How well do first-principles methods describe ZrTi2O6 (Pbcn)?

Density
- calculated, hybrid DFT (HSE06): 5 g/cm³
- calculated, DFT (r2SCAN): 4.95 g/cm³
- calculated, r²SCAN+U: 4.94 g/cm³
- experiment: 4.77 g/cm³ (srilankite)